PBE gives the (001) surface of EuS (Fm-3m) (5.7 Å film) a largest atomic spin magnetic moment of 6.793 μB.

PBE predicts that a neutral copper-site vacancy in hexagonal delafossite ScCuO2 (32-atom cell) (remark: doubtful) has a net spin magnetic moment per cell of 0.474 μB and a largest atomic spin magnetic moment of 0.136 μB.

PBEsol predicts that a neutral lithium interstitial in weberite-type Na2NiAlF7 (44-atom cell, from the pure elements) has a defect formation energy of -0.69 eV.

PBE+D3 gives silver replacing germanium in Si2GeO6 (C2) (1 in 4) a net spin magnetic moment per cell of 1 μB and a largest atomic spin magnetic moment of 0.180 μB.